Calculations on magnesium replacing silicon (Mg_Si) in 3C-SiC (F-43m) (overall spin moment 3 μB when the defect charge is +1, 2 μB when it is 0) with HISS (remark: the carrier changes its orbital on the way; such barriers missed their lab check, and real ones can be far lower) yield a nonradiative electron capture barrier in the Marcus approximation, charge state +1 before capture of 1.54 eV, a classical hole trapping barrier from configuration-coordinate potential energy curves, defect charge 0 before capture of 0.06 eV and an E_b (Marcus), hole capture, q = 0 of 0.03 eV.

Calculations on phosphorus replacing oxygen (P_O) in monoclinic Ga₂O₃ (at the O site with 3 Ga neighbors (average distance 1.87 Å), spin moment 1 μB in the +2 charge state and 0 μB in the +1 charge state, with the +2 charge state in a metastable structure) with DD-r2SCAN (remark: one charge is never the lowest (negative U); the host also self-traps holes; such barriers missed their lab check, and real ones can be far lower) yield an E_b (Marcus), hole capture, q = +1 of 0.06 eV.

Calculations on Ge on Ga's site next to a vacancy of Ga in wurtzite GaN (P63mc) (net spin 3 μB at charge +1 and 2 μB at charge 0) with hybrid DFT (HSE06) (remark: the spin is unsure; other motions may carry the capture; the carrier moves to other atoms on the way, and a lower barrier may exist; such barriers missed their lab check, and real ones can be far lower) yield a nonradiative electron capture barrier in the Marcus approximation, charge state +1 before capture of 1.39 eV.

Calculations on an oxygen–oxygen defect pair (Oᵢ–Oᵢ) in beta-Si₃N₄ (P6₃/m) (overall spin moment 1 μB when the defect charge is -1, 0 μB when it is -2) with DFT (r2SCAN) (remark: from an extrapolated curve; such barriers missed their lab check, and real ones can be far lower) yield a nonradiative electron capture barrier in the Marcus approximation, charge state -1 before capture of 0.44 eV, a classical hole trapping barrier from configuration-coordinate potential energy curves, defect charge -2 before capture of 0.08 eV and an E_b (Marcus), hole capture, q = -2 of 0.05 eV.